Simulation summary

WC predicts that a neutral Sc vacancy defect in cubic Sc3In (supercell size: 32 atoms) has a density of electronic states g(E) within roughly 0.4 eV on either side of the Fermi level of 1.367 states/eV per atom.
r2SCAN-L predicts that a neutral Sc-on-Al antisite (8-fold site) in Ca2ScPt4Al3 in P-4m2 (supercell size: 30 atoms) has a density of electronic states g(E) within roughly 0.4 eV on either side of the Fermi level of 0.538 states/eV per atom.
PBEsol predicts that Ni2AlP in P21/c has a density of electronic states g(E) within roughly 0.4 eV on either side of the Fermi level of 0.318 states/eV per atom.
HISS gives Cu substituting for Rh in ZrRhAs in Pnma (12.5% Cu) a density of electronic states g(E) within roughly 0.4 eV on either side of the Fermi level of 0.273 states/eV per atom.